Calculated properties

According to PBEsol, hexagonal Sc21KB24Sb6O2N4 (P-62m) has a ρ of 4.44 g/cm3, a formation energy with respect to competing phases of 44 meV atom⁻¹ and a N(EF) of 0.34 per eV per atom.
According to r2SCAN+rVV10, tetragonal Ga2SbP (I-42d) has a ρ of 5.08 g/cm3, a formation energy with respect to competing phases of 34 meV atom⁻¹ and an atomization energy per atom of 3.43 eV/atom.
According to r2SCANh, PbCu16In8B7Se31Br (P1) has a ρ of 5.81 g/cm3.
At the r2SCAN+rVV10 level, orthorhombic Al2NaCs2AsSe3 (Pnma) shows a ρ of 3.94 g/cm3, a formation energy with respect to competing phases of 43 meV atom⁻¹ and an atomization energy per atom of 3.54 eV/atom.